Compound	Symmetry	Case	Method	Calculated Eg^dir [eV]
Na3Sr3AsSb2	P-62m	at 4.5 GPa	DSH	1.947